DFT-r2SCAN predicts that Pt2CuAl2 (P3m1) has a ΔE_f of -0.7 eV atom⁻¹.